Compound  Symmetry  System  Theory  Remark  Result
triclinic C$_{12}$H$_{4}$P$_{2}$Se$_{2}$  P$\bar{1}$  -  r²SCAN+D3(BJ)  -  E$_{form}$ 0.38 eV per atom
orthorhombic NiEu  Cmcm  fixed EuPd cell  PBEsol  -  mean Fermi velocity ⟨v$_{F}$⟩ 0.423 10⁵ m/s; spin polarisation in the vicinity of the Fermi level 92.05 %; maximum spin magnetic moment on a single atom 6.554 μB
monoclinic C$_{10}$H$_{2}$Cl$_{2}$O$_{2}$S$_{2}$  P2$_{1}$/c  2 GPa  rVV10  without LO-TO splitting  top zone-centre optical mode 3188 cm^-1
rhombohedral In$_{2}$Sc$_{2}$BN$_{5}$  R3m  -  PET-OMAD-S (machine-learned potential)  without LO-TO splitting  top zone-centre optical mode 676 cm^-1
tetragonal In$_{2}$CuAg$_{2}$  I4/mmm  -  HSE06  without LO-TO splitting  top zone-centre optical mode 160 cm^-1
trigonal Mo$_{2}$TiS$_{2}$Se$_{4}$  P3m1  -3% uniaxial deformation along [1$\bar{1}$00], cell otherwise fixed  MS-B86bl  -  DOS within ~0.2 eV of E$_{F}$ 0.210 states/eV per atom
cubic CuPt$_{7}$  Fm$\bar{3}$m  (001) in-plane biaxial strain of +1%  rMS-RPBEl  -  calculated electronic band gap 0.00 eV
orthorhombic Ga$_{4}$BNAs$_{4}$  Imm2  -  PBEsol  -  E$_{form}$ 0.04 eV per atom
trigonal ordered Ge$_{0.2}$Si$_{0.8}$C  P3m1  -  HSE06  doubtful: it includes the strain energy of another functional's geometry  E$_{form}$ -0.17 eV per atom
trigonal CdRbSbCl$_{6}$  P312  -  revTPSS  doubtful: it includes the strain energy of another functional's geometry  E$_{form}$ -1.23 eV per atom
NbV4Co5  P4/mmm  on the lattice of NbV4Rh5  PBEsol  -  DOS within ~0.2 eV of E$_{F}$ 1.385 states/eV per atom
monoclinic SrSb$_{4}$  P2$_{1}$/c  -  r²SCAN  without LO-TO splitting  top zone-centre optical mode 186 cm^-1